Calculated properties

crystal, space group, case, theory, remark, result
BaMgO2, P4/nmm, -, MACE-MPA-0 (machine-learned potential), -, formation energy per atom -2.7 eV per atom
Pb7Se3Te4, P1, "neutral Te vacancy (V_Te) (site 1 of 4), 42-atom cell", HSE06 hybrid DFT, -, mean outward displacement of first-shell atoms from the defect site -0.146 Å; largest atomic shift in the host crystal 0.383 Å
Zr3GaN2, P63/mmc, "P substituting for N, 1 in 12", r2SCAN+SOC, -, electronic DOS in a window of about ±0.4 eV centered on the Fermi energy 0.401 states/eV per atom
InBP2, P3m1, "Fe dopant on an In site (Fe_In) (site 1 of 2), 1 in 8", HSE06 hybrid DFT, -, substitution energy E_sub -0.5 eV
La2Pd5Ge2, P4/mmm, -, rev-vdW-DF2, -, electronic DOS in a window of about ±0.4 eV centered on the Fermi energy 0.472 states/eV per atom
Zr4ZnSb(1 0 1), P4/mcc, 6.5 Å film, r2SCAN meta-GGA, -, mean nearest-neighbour distance 2.817 Å; slab thickness d between the centres of the outermost atoms 5.326 Å; separation of the closest pair of atoms 2.694 Å
MgHg2Zn2Te5, R3m, "Sb dopant on a Hg site (Sb_Hg) (site 1 of 2), 1 in 8", vdW-DF3-opt2, doubtful: it includes the strain energy of another functional's geometry, substitution energy E_sub 1.5 eV
Pd8Au2Te(1 0 0), C2/m, 20.6 Å film, HSE06 hybrid DFT, -, work function Φ 5.1 eV